DFT results

| crystal | space group | system | functional | remark | highest-frequency Γ mode without LO–TO splitting [cm-1] |
|---|---|---|---|---|---|
| Cu3AsS4 | P-43m | (001) in-plane biaxial strain of +1.6% | PET-OMAD-S (machine-learned potential) | without LO-TO splitting | 318 |
| HfSnS4 | P3m1 | +3% uniaxial strain along [1-100] | PET-OMat-S+D3(BJ) (machine-learned potential) | without LO-TO splitting | 348 |
| ZnTa5 | P-62m | - | PBEsol | without LO-TO splitting | 184 |
| VNbO5 | Pnma | - | PET-OMAD-S (machine-learned potential) | without LO-TO splitting | 1014 |